When In (space group I4/mmm) (body-centred tetragonal structure, in shear on (011) along [11-1], other stresses relaxed) is calculated with RPBE (remark: the same calculation in r2SCAN missed its lab check; in r2SCAN the structure is unstable, or nearly so, even before it's strained; so low a stress is rough, and there may be a later peak; the functionals may not fail in the same way; earlier instabilities weren't tested), the ideal shear strength (ISS) taken as the first peak in true stress is 0.46 GPa.
We ran DFT (r2SCAN) on an ordered alloy with Zn on 1 of 16 Ge sites in Ge (space group Fd-3m) (neutral Ge15Zn cell of symmetry F-43m, in shear on (111) along [11-2], other stresses relaxed) (remark: not checked against measurements; earlier instabilities weren't tested) and found that its ideal shear strength (ISS) taken as the first peak in true stress is 5.72 GPa, its engineering shear strain at peak shear stress is 35 % and its relative change in theoretical shear strength compared with the undoped material is -7.7 %.